Simulation summary

According to r²SCAN-D4//ωB97X-D3(BJ), dissociative electron attachment to gas-phase WF5(SH) producing WF5⁻ and SH (remark: not checked against measurements) has a 0 K thermochemical threshold energy of 0.54 eV. According to B2GP-PLYP-D3(BJ)//ωB97X-D3(BJ), the gas-phase reaction e + SbHCl → SbCl + H⁺ + 2e (remark: not checked against measurements) has a 0 K thermochemical threshold energy of 16.00 eV.